Calculated properties

Within r²SCAN+rVV10, a Si atom (in Cl2HOSi; bonded to O and 2 Cl, and to O of the surface) of the adsorbed product of the step O-SiCl3* + H2O → O-SiCl2(OH)* + HCl (earlier: SiCl4 binds at O-H and loses Cl as HCl) on α-cristobalite SiO2(101) with 4.9 single silanols per nm² (coverage 0.61 per nm²) (remark: the product may have lower forms) is found to have a Si-O bond distance of 1.62 Å, a length of the shortest silicon–chlorine bond of 2.02 Å, a maximum bond distance r_max(Si–Cl) of 2.03 Å, a Si–O bond length to the surface of 1.60 Å and a height relative to the topmost heavy atom of the surface before adsorption of 1.2 Å.
the aqueous half-reaction [Ir(OH)2(H2O)4]²⁺ + e⁻ ⇌ [Ir(OH)2(H2O)4]⁺ was studied in ωB97M-V/C-PCM//B3LYP-D4 with no outer waters and a literature proton hydration energy (remark: the same calculation in ωB97M-V/SMD missed its lab check), where its standard potential E° vs. SHE equals 1.69 V.